{"compound": "CrNiP", "space_group": "Pnma, no. 62", "system": "dilute Co solute", "method": "DFT-r2SCAN", "remark": "it replaces Ni; with a chemical potential of -0.69 eV for the replaced atom", "heat of solution with respect to the pure elemental solute [eV]": -0.45}
{"compound": "Nb₂PdSe₂S₄ (401̄) surface", "space_group": "C2/m, no. 12", "system": "S termination above S, Nb, Se and Pd", "method": "r2SCAN+rVV10", "surface energy γ [J/m2]": 0.34}
{"compound": "diamond cubic Si", "space_group": "Fd3̄m, no. 227", "system": "substitutional As dopant paired with a substitutional Zn dopant", "method": "DFT-HSE06", "pairing energy for (As(Si)-Zn(Si))⁺¹ formed from As(Si)⁺¹ + Zn(Si)⁰ (isolated defects minus complex) [eV]": 0.71, "pairing energy for (As(Si)-Zn(Si))⁰ formed from As(Si)⁺¹ + Zn(Si)⁻¹ (isolated defects minus complex) [eV]": 1.02, "pairing energy for (As(Si)-Zn(Si))⁻¹ formed from As(Si)⁺¹ + Zn(Si)⁻² (isolated defects minus complex) [eV]": 1.32}
{"compound": "PdP₂", "space_group": "C2/c, no. 15", "system": "missing Pd atom, in the growth that favours it most", "method": "r2SCAN with HSE06 band edges", "remark": "further charges may be stable", "defect formation energy with E_F halfway between the VBM and CBM [eV]": 2.49}
{"compound": "BaAgTeF", "space_group": "P4/nmm", "method": "r2SCAN+rVV10 with HSE06 band edges", "Fermi-level limit for hole doping measured upward from the top of the valence band [eV]": -0.88, "depth of the n-type pinning level below E_C [eV]": 1.40}
{"compound": "AuRhS₂ (112̄0) surface", "space_group": "R3̄m, no. 166", "system": "AuRhS₂ termination above AuRhS₂, from the bulk band edges", "method": "DFT-HSE06", "ionization energy [eV]": 6.21}
{"compound": "Cs₃Pr₂PmS₆", "space_group": "C2/m, no. 12", "system": "missing S atom, site 4i at 0.23 0 0.69", "method": "r2SCAN+rVV10 with HSE06 band edges", "remark": "further charges may be stable", "number of unpaired spins in charge state +2": 0.00, "number of unpaired spins in charge state +1": 1}
{"compound": "BaSc4Si5O17", "space_group": "P21/m", "system": "(100) surface, ending in 2 O over Sc2O7, from the bulk band edges", "method": "DFT-r2SCAN", "E_vac − E_CBM [eV]": 2.31}
{"compound": "LaOs₄B₄ (110) surface", "space_group": "P4₂/n, no. 86", "system": "half a layer of La termination above B", "method": "DFT-r2SCAN", "E_vac − E_F [eV]": 2.97}
{"compound": "CsCl-type LaZn (111) surface", "system": "half a layer of Zn termination above La", "method": "DFT-r2SCAN", "E_vac − E_F [eV]": 2.89}
{"compound": "Zn3V2O8", "space_group": "Cmce", "system": "(010) surface, ending in half a plane of ZnO2 over VO2", "method": "DFT-r2SCAN", "surface energy γ [J/m2]": 0.78}
{"compound": "Ag4SiO4", "space_group": "P42/n", "system": "(100) surface, ending in Ag (out of AgO) over O (out of AgO), Ag, O, Si, O, Ag, AgO, AgO and Ag, from the bulk band edges", "method": "DFT-HSE06", "ionization energy [eV]": 5.86}